Computed values

According to HSE06 hybrid DFT, monoclinic ordered BeGeAs1.5P0.5 (C2) has a heat of formation of -0.27 eV per atom.
At the Boltzmann equation in r²SCAN+U, with W's mass set to 52 level, trirutile Cr2WO6 (temperature: 300, mass of: W, mass: 52.0) (remark: without scattering by spins) shows a κ_lat,b(300 K) from r²SCAN+U BTE calculations with the mass of one atomic species changed of 33.50 W/(m·K) and a lattice thermal conductivity along the c axis at 300 K (BTE, r2SCAN+U, one element's mass altered) of 39.31 W/(m·K).
At the AMSET without the carriers' screening of phonons (r²SCAN's bands fitted to HSE06's, with spin-orbit coupling) level, CuBe2GaSe4 (I-42m) shows a ratio of POP to total scattering rate for holes in the pristine crystal at T = 600 K of 97 %, a ratio of the maximum p-type power factor along the best axis to the worst-axis power factor at the same carrier concentration (AMSET, 600 K) of 1.3, a doping-optimised p-type AMSET power factor along the most favourable axis at 600 K of 16.4 μW/(cm K²), a p-type conductivity at p = 10¹⁹ cm⁻³ and 600 K (AMSET) of 32 S/cm and a hole mobility at p = 10¹⁹ cm⁻³ and 600 K (AMSET) of 20 cm²/Vs.
At the HSE06 hybrid DFT level, monoclinic BaGa4O7 (C2/c) shows a theoretical smallest direct band-gap energy Eg,dir of 4.25 eV and a theoretical band gap in the presence of spin-orbit coupling of 4.25 eV.
At the r2SCAN meta-GGA level, CaNiGe2 (Cmcm) shows a net spin moment of 0.00 μ_B/atom.
According to r²SCAN+U, Mn3Ta2O8 (I41/a) has a K0 of 137 GPa.
According to r²SCAN+U, orthorhombic strontium metavanadate (Pnma) has a heat of formation of -2.69 eV per atom.
At the HSE06 hybrid DFT level, chalcopyrite zinc germanium phosphide (I-42d) shows a net spin moment of 0.00 μ_B/atom.
According to RPBE, rhombohedral Ga2Hf5N3 (R-3m) (compare: mixture) has a volume V from the Hammer–Hansen–Nørskov functional (RPBE) of 15.15 Å³/atom and an energy of formation E_f at the RPBE level of -1.074 eV per atom.
According to r²SCANh, orthorhombic K3MoO4 (Pmn2_1) (remark: the magnetic order is undecided) has a net spin moment of 0.00 μ_B/atom.
According to r2SCAN meta-GGA, the (100) orthorhombic HfPdAu2 surface (Pmmn) has a work function of 4.68 eV.
According to Boltzmann equation in r²SCAN, with Ca's mass set to 24.3, olivine-type Ca2SnS4 (temperature: 300, mass of: Ca, mass: 24.3) has a κl,avg (300 K, BTE, r2SCAN, mass of one element modified) of 3.98 W/(m·K), a lattice thermal conductivity along the most conductive direction at 300 K (BTE, r2SCAN, atomic mass of one element changed) of 4.76 W/(m·K), a lowest directional κL at 300 K (r2SCAN, phonon BTE, mass of one element altered) of 3.06 W/(m·K), a κ_lat anisotropy ratio (max/min) at 300 K from the r2SCAN phonon BTE with mass substitution on a single element of 1.56, a direction-averaged κL at 300 K without isotope scattering (r2SCAN phonon BTE, modified atomic mass for one element) of 4.05 W/(m·K) and a mean relative phonon linewidth at 300 K (BTE, r2SCAN, one element's mass changed) of 1.52 %.
According to r2SCAN meta-GGA, KPd2Pb2 (C2/m) has a theoretical electronic band gap of 0.00 eV.
According to r²SCAN with the coupling to phonons, MoZn3 (Pm-3m) has a linear specific heat coefficient γel (r2SCAN, incl. any SOC correction) of 2.38 mJ/(mol K²).
At the r2SCAN meta-GGA level, the (10-17) surface of Pb2TeS (R-3m) shows a surface energy γ of 0.28 J m⁻².
At the GGA-PBEsol level, MnNi6Zn (Fm-3m) shows an electron-phonon resistivity at 300 K along the direction of highest conductivity of 8.57 μΩ·cm, a mean spin polarisation of the phonon-limited current of 31 %, a magnitude of the mean phonon-limited current spin polarization of 31 % and a phonon-limited current spin polarization P, maximized over direction of 31 %.